DFT results

PBEsol gives Cs4TlBr5 in I4 ((001)-plane biaxial strain: +1%, cell clamped out of plane) a computed band gap of 3.85 eV.
HSE06 predicts that SrAl2Ge2O8 in P-3 has a computed band gap of 5.73 eV.
HSE06 predicts that HfTaNi4Si4 in Cmmm has a computed band gap of 0.00 eV.
DSH gives Ga3AlP2As2 in Cm a computed band gap of 2.15 eV.
optB88-vdW gives ordered Si0.5Ge0.25Sn0.25 in Fmm2 ([001] axis strained by +1.5%, remaining dimensions unchanged) a computed band gap of 0.00 eV.
HISS gives SnSi4Ge2C3 in Cm (remark: doubtful) a computed band gap of 0.26 eV.
WC predicts that Ti2InC in P63/mmc has a computed band gap of 0.00 eV. When it is measured, the band gap is 0 eV (a metal, no gap).
HSE06 predicts that Pd2Cl5F3 in Cm ((001) plane strained biaxially by -3.6%) has a computed band gap of 1.24 eV.
HSE06 gives TiCuZnAl in Pmmm (remark: doubtful: it relaxed to a cell whose proportions differ from the given one's by over 8%) a computed band gap of 0.00 eV.
HSE06 gives WRu2Ni in I4/mmm a computed band gap of 0.00 eV.
HSE06 predicts that bridgmanite (MgSiO3) in Pnma has a computed band gap of 8.05 eV. In experiments on MgSiO3 (enstatite, Pbca), the band gap is 8.8 eV (300 K, normal-incidence specular reflectance).
AM05 predicts that Sr2LaBiO6 in R-3 has a computed band gap of 1.73 eV.